Crystal, Space group, System, Functional, Remark, Energy relative to the FM-initialized state [meV per Cr atom]
CrPd2O6, "C2/m, No. 12", spin-unpolarized, LDA+U, doubtful: it includes the strain energy of another functional's geometry, 1410